Computed values

Crystal & Space group & System & Theory & Remark & Volume [Å³/atom] \\
\hline
Hf1 In1 Sc2 & No. 123 & - & DFT-r2SCAN & - & 22.8 \\
In1 Ir5 & No. 164 & - & MACE-MPA-0 (machine-learned potential) & - & 15.1 \\
Ag1 C4 Cu1 N6 & No. 12 & (1,1) superlattice & SevenNet-0+D3(BJ) (machine-learned potential) & doubtful: it relaxed to a cell whose proportions differ from the given one's by over 8% & 13.7 \\
Ba2Sr2Hg3Ga & Pmm2 & 1 + 1 superlattice & HSE03 & - & 36.0 \\